Simulation summary

Within r2SCAN, GaIrRuMn (No. 216) is found to have a Fermi-level DOS including spin-orbit effects of 0.52 per eV per atom.
AlAg₄ (No. 198) was studied in r2SCAN, where its imaginary part of the interband dielectric function at 0.5 eV equals 136, its imaginary part of the interband dielectric function at 0.75 eV equals 66, its imaginary part of the interband dielectric function at 1 eV equals 70, its imaginary part of the interband dielectric function at 1.25 eV equals 40, its imaginary part of the interband dielectric function at 1.5 eV equals 33 and its imaginary part of the interband dielectric function at 2 eV equals 22.
Ga₆Fe₆Er (No. 71) was studied in r2SCAN, where its Ga 4p PDOS per atom integrated over occupied states equals 2.3 and its occupied Ga 4p band center relative to the Fermi level equals -3.53 eV.
NaTlCaO3 (P21/m) was studied in r2SCAN, where its VB1–VB2 splitting equals 0.16 eV.